Calculated properties

rMS-RPBEl run on PtAu2 (C2/m), +2.4% uniaxial strain along [100] finished: density of electronic states g(E) within roughly 0.2 eV on either side of the Fermi level = 0.503 states/eV per atom
hybrid DFT (HSE06) run on Ag1 Cu1 In1 Sc1 (F-43m, no. 216), +2% biaxial strain parallel to (001), zero out-of-plane strain finished: density of electronic states g(E) within roughly 0.2 eV on either side of the Fermi level = 0.312 states/eV per atom, mean Fermi speed = 7.234 10⁵ m/s, ΔE vs. the undeformed cell = 8.454 meV atom⁻¹, mean in-plane stress (negative in compression) = 3.498 GPa
DFT (PBEsol) run on Au1 Bi3 Co1 (P2_1/m, no. 11), +2% biaxial strain parallel to (001), zero out-of-plane strain finished: density of electronic states g(E) within roughly 0.2 eV on either side of the Fermi level = 0.609 states/eV per atom, ΔE vs. the undeformed cell = 8.321 meV atom⁻¹, mean in-plane stress (negative in compression) = 2.643 GPa
hybrid DFT (HSE06) run on LaCoNiP2 (I-4m2) finished: density of electronic states g(E) within roughly 0.2 eV on either side of the Fermi level = 0.327 states/eV per atom, spin polarisation near the Fermi level = -5.37 %, Hill shear modulus = 67.57 GPa, aggregate Young's modulus Y (VRH) = 167.1 GPa, second-order elastic constant C11 = 244.9 GPa, second-order elastic constant C12 = 32.36 GPa
DFT (PBEsol) run on TaNb2Rh3 (P4/mmm) finished: density of electronic states g(E) within roughly 0.2 eV on either side of the Fermi level = 0.791 states/eV per atom, Hill shear modulus = 88.51 GPa, aggregate Young's modulus Y (VRH) = 237.3 GPa, second-order elastic constant C11 = 403.9 GPa, second-order elastic constant C12 = 132.6 GPa, second-order elastic constant C13 = 188.8 GPa
r2SCAN+SOC run on Ca2LaSe3 (Immm) finished: density of electronic states g(E) within roughly 0.2 eV on either side of the Fermi level = 0.349 states/eV per atom
DFT (LDA) run on C4 Nb1 V1 W2 (Cmmm, no. 65) finished: density of electronic states g(E) within roughly 0.2 eV on either side of the Fermi level = 0.492 states/eV per atom
AM05 run on In2B2AsBi3 (C2) finished: density of electronic states g(E) within roughly 0.2 eV on either side of the Fermi level = 0.048 states/eV per atom
BLYP run on Al1 Pt1 Zn2 (P6_3/mmc, no. 194) finished: density of electronic states g(E) within roughly 0.2 eV on either side of the Fermi level = 0.214 states/eV per atom
DFT (LDA) run on Ta2NbV3C3 (P3m1) (remark: doubtful: the average over energy may be far from the value at the Fermi level itself, and can even change the other way) finished: density of electronic states g(E) within roughly 0.2 eV on either side of the Fermi level = 0.467 states/eV per atom
AM05 run on Ni1 Pt1 Sr1 Zn2 (Cmcm, no. 63) (remark: doubtful) finished: density of electronic states g(E) within roughly 0.2 eV on either side of the Fermi level = 0.355 states/eV per atom
HISS run on In1 La7 (Fm-3m, no. 225), [110] axis strained uniaxially by +1.5% finished: density of electronic states g(E) within roughly 0.2 eV on either side of the Fermi level = 1.164 states/eV per atom, ΔE vs. the undeformed cell = 0.142 meV atom⁻¹, axial stress under uniaxial loading (tensile positive) = 0.286 GPa